DFT results

BaMnRuH₆ in #186 by r2SCAN -> mass density 4.19 g/cc, decomposition energy ΔEd (compound minus competing phases) 109 meV atom⁻¹, atomization energy per atom 3.13 eV/atom
U₂Co₃Al in #166 by r2SCAN -> mass density 12.87 g/cc, decomposition energy ΔEd (compound minus competing phases) 83 meV atom⁻¹, atomization energy per atom 4.97 eV/atom, electronic density of states at the Fermi level N(EF) 0.83 per eV per atom; vs lab value: U2Co3Al (MgZn2 type, P63/mmc): density = 12.97 g/cm³ (X-ray density)
D8m Cr₅Si₃, non-spin-polarized by r2SCAN -> mass density 6.21 g/cc, atomization energy per atom 4.06 eV/atom, electronic density of states at the Fermi level N(EF) 0.825 per eV per atom; vs lab value: Cr5Si3 (tetragonal, I4/mcm): density = 5.84 g/cm³
BiFe₂SbO₆ in #8 by r2SCAN+U -> mass density 6.63 g/cc, decomposition energy ΔEd (compound minus competing phases) 51 meV atom⁻¹
Al₂Sn₂O₅ in #4 by r2SCAN+rVV10 -> mass density 5.35 g/cc
NO₂ in #62 by rev-vdW-DF2 -> mass density 1.97 g/cc, decomposition energy ΔEd (compound minus competing phases) 97 meV atom⁻¹; vs lab value: NO2 (solid, Im-3): density = 1.979 g/cm³ (78 K)
YCuTeS in #62 by r2SCAN+rVV10 -> mass density 5.37 g/cc, decomposition energy ΔEd (compound minus competing phases) 52 meV atom⁻¹, atomization energy per atom 4.85 eV/atom
Tl₂NpO₆ in #60 by r2SCAN -> mass density 9.46 g/cc, decomposition energy ΔEd (compound minus competing phases) 54 meV atom⁻¹, atomization energy per atom 4.54 eV/atom
Mg₃Ni₃Fe₂O₉ in #157 by r2SCAN+U -> mass density 5.07 g/cc, decomposition energy ΔEd (compound minus competing phases) 60 meV atom⁻¹
InW4O12 in Im-3m, no spin by r2SCAN -> mass density 7.65 g/cc, atomization energy per atom 6.15 eV/atom, electronic density of states at the Fermi level N(EF) 0.218 per eV per atom
YRhSb in P63mc by r2SCAN -> mass density 8.05 g/cc, decomposition energy ΔEd (compound minus competing phases) 51 meV atom⁻¹, atomization energy per atom 5.10 eV/atom, electronic density of states at the Fermi level N(EF) 0.63 per eV per atom
Ca3Y2Sb4 in P41212 by r2SCAN -> mass density 4.84 g/cc, decomposition energy ΔEd (compound minus competing phases) 33 meV atom⁻¹, atomization energy per atom 4.03 eV/atom
Au₂ScRuO₆ in #2 by r2SCAN -> mass density 6.37 g/cc, decomposition energy ΔEd (compound minus competing phases) 102 meV atom⁻¹, atomization energy per atom 4.71 eV/atom
Ag₂IrGa in #11, non-spin-polarized by r2SCAN -> mass density 12.50 g/cc, atomization energy per atom 4.13 eV/atom, electronic density of states at the Fermi level N(EF) 0.222 per eV per atom
Ba2SnMo2N4 in P-1 by r2SCAN -> mass density 5.02 g/cc, decomposition energy ΔEd (compound minus competing phases) 166 meV atom⁻¹, atomization energy per atom 4.85 eV/atom, electronic density of states at the Fermi level N(EF) 0.22 per eV per atom
Sc₂ZrO₅ in #2, non-spin-polarized by r2SCAN -> mass density 4.58 g/cc, atomization energy per atom 7.26 eV/atom
Co2N in Pn-3m by r2SCAN -> mass density 6.09 g/cc, electronic density of states at the Fermi level N(EF) 0.203 per eV per atom; vs lab value: Co2N (Pnnm): density = 7.66 g/cm³ (X-ray density)
CaCeBiAuO₆ in #10 by PBEsol -> mass density 8.00 g/cc, decomposition energy ΔEd (compound minus competing phases) 47 meV atom⁻¹
ZrTiVO6 in P21/c by r2SCAN+U -> mass density 5.04 g/cc
NiV₂O₆ in #136 by r2SCAN+U -> mass density 4.84 g/cc
Ti₅VCrBi in #38 by r2SCAN -> mass density 6.54 g/cc, decomposition energy ΔEd (compound minus competing phases) 70 meV atom⁻¹, atomization energy per atom 4.26 eV/atom, electronic density of states at the Fermi level N(EF) 0.66 per eV per atom
Ru₂AgGe in #2 by r2SCAN -> mass density 10.75 g/cc, decomposition energy ΔEd (compound minus competing phases) 97 meV atom⁻¹, atomization energy per atom 4.87 eV/atom, electronic density of states at the Fermi level N(EF) 0.42 per eV per atom
TeSe₂ in #164, non-spin-polarized by r2SCAN+rVV10 -> mass density 5.76 g/cc, atomization energy per atom 2.64 eV/atom
Pt₂SnVSe₆ in #11 by r2SCAN+rVV10 -> mass density 7.89 g/cc, decomposition energy ΔEd (compound minus competing phases) 47 meV atom⁻¹, atomization energy per atom 4.26 eV/atom, electronic density of states at the Fermi level N(EF) 0.19 per eV per atom
CoTiW₂S₆ in #63 by r2SCAN+rVV10 -> mass density 6.53 g/cc, atomization energy per atom 5.41 eV/atom, electronic density of states at the Fermi level N(EF) 0.206 per eV per atom
HfTiSbTe6 in P-1, no spin by r2SCAN+rVV10 -> mass density 6.74 g/cc, atomization energy per atom 3.87 eV/atom, electronic density of states at the Fermi level N(EF) 0.242 per eV per atom
SrZn₂MoN₄ in #33 by r2SCAN -> mass density 5.41 g/cc, decomposition energy ΔEd (compound minus competing phases) 90 meV atom⁻¹, atomization energy per atom 4.21 eV/atom
FeGa₂Sn in #6 by r2SCAN -> mass density 6.37 g/cc, decomposition energy ΔEd (compound minus competing phases) 85 meV atom⁻¹, atomization energy per atom 3.40 eV/atom, electronic density of states at the Fermi level N(EF) 0.27 per eV per atom
AlV₆N₇ in #166 by r2SCAN -> mass density 6.04 g/cc, decomposition energy ΔEd (compound minus competing phases) 71 meV atom⁻¹, atomization energy per atom 5.98 eV/atom, electronic density of states at the Fermi level N(EF) 0.14 per eV per atom
Y₇Si₃ in #186 by r2SCAN -> mass density 4.34 g/cc, atomization energy per atom 4.89 eV/atom, electronic density of states at the Fermi level N(EF) 0.645 per eV per atom
YNiO₂ in #12 by r2SCAN+U -> mass density 4.85 g/cc
SrMgFe₂ in #139 by r2SCAN -> mass density 3.84 g/cc, decomposition energy ΔEd (compound minus competing phases) 47 meV atom⁻¹, atomization energy per atom 3.20 eV/atom, electronic density of states at the Fermi level N(EF) 0.80 per eV per atom